Computed values

We ran PET-OMat-S (machine-learned potential) on cubic RbNaPtI₆ (rubidium sodium platinum iodide) in No. 216 and found that its minimum optical phonon frequency ω_min at the Γ point (imaginary modes negative) is -68.86 cm^-1. When cubic Ag₂SeBr₆ in No. 225 is calculated with PBEsol, the reciprocal of the direction-averaged inverse hole effective mass is 0.899 m₀. When a sheet of NbTeSe is calculated with LDA (remark: without LO-TO splitting), the highest-frequency Γ mode without LO–TO splitting is 285 cm^-1. We ran LDA on trigonal ordered CdS₀.₅Se₀.₅ in No. 156 and found that its ΔH_f is -0.6 eV per atom. We ran PET-OMat-S (machine-learned potential) on ZrNbC2 in P-6m2 and found that its volume is 13 Å3/atom. When trigonal ordered In₀.₂₅Ga₀.₇₅Se in No. 156 is calculated with LDA, the reciprocal of the direction-averaged inverse hole effective mass is 0.136 m₀. We ran PBEsol on cubic Pb₂HfRuO₆ (lead hafnium ruthenium oxide) in No. 225 (uniaxial [110] strain of +1.5%) and found that its volume is 13 Å3/atom. When TaNb2Mo3Co7 in R3m is calculated with SevenNet-l3i5 (machine-learned potential), the minimum optical phonon frequency ω_min at the Γ point (imaginary modes negative) is 66.86 cm^-1. When trigonal ordered Al₀.₅In₀.₅N in No. 156 is calculated with PBEsol, the reciprocal of the direction-averaged inverse hole effective mass is 0.739 m₀. When monoclinic VMoGe₄ (vanadium molybdenum germanide) in No. 11 (uniaxial [100] strain of -2%) is calculated with PBEsol, the D(E) averaged from about 0.4 eV below to about 0.4 eV above E_F is 0.433 states/eV per atom, the E(ε) − E(0) is 4.469 meV per atom and the stress along the uniaxial loading direction (positive for tension) is -4.577 GPa. When monoclinic Co₃Ni₂Si₁₀ (cobalt nickel silicide) in No. 12 is calculated with PBE, the D(E) averaged from about 0.4 eV below to about 0.4 eV above E_F is 0.225 states/eV per atom. When NaCrSSe in R3m is calculated with PBE, the reciprocal of the direction-averaged inverse hole effective mass is 2.645 m₀ and the largest atomic spin magnetic moment is 2.968 μB.